Calculations on spinel ZnCr₂O₄(100) with a tetragonal Mo₂N(001) overlayer with r2SCAN+rVV10 yield a shortest interfacial contact distance of 1.98 Å and a dipole-induced potential shift at the interface of -1.96 eV. Calculations on the NiTe₂/1L GaS junction with r2SCAN+rVV10 with HSE06 band edges (remark: this method failed a lab check: a barrier's change between two contacts, against spectra) yield a Schottky barrier height for electrons of 0.984 eV and a Schottky barrier height for holes of 2.29 eV. Calculations on I4/mcm Co2B(110) on P4/mmm MnPt(110) with r2SCAN+rVV10 yield an ideal work of separation of 3.88 J/m^2, a shortest interfacial contact distance of 2.46 Å and a ΔΦ (film relative to the substrate) of 0.26 eV. With r2SCAN with HSE06 band edges, we obtain for a film of ZrRu on 3C-SiC(110) (remark: this method failed its lab check) a Schottky barrier height for electrons of 0.36 eV and a Schottky barrier height for holes of 1.87 eV. Calculations on Ir2P on ZnO(10-10) with r2SCAN yield an interface energy per unit area of 1.12 J/m^2. Calculations on a film of Ag(001) on matlockite-type BiOCl(001) with r2SCAN+rVV10 with HSE06 band edges yield a Schottky barrier height for electrons of -0.12 eV. With r2SCAN+rVV10 with HSE06 band edges, we obtain for orthorhombic MgB₇(011) covered by tetragonal GeO₂(100) a valence band offset (film relative to the substrate) of -3.05 eV and a conduction band offset (film relative to the substrate) of -1.45 eV. Calculations on RuAl on α-Ga2O3(11-20) with r2SCAN with HSE06 band edges (remark: this method failed its lab check) yield a Schottky barrier height for electrons of 0.22 eV and a Schottky barrier height for holes of 4.41 eV.